First-principles data

Compound  Space group  Functional  DOS within ~0.2 eV of E_F [states/eV per atom]  Mean Fermi velocity ⟨v_F⟩ [10⁵ m/s]
orthorhombic Mo3Ta  Cmmm, no. 65  DFT (LDA)  0.469  7.289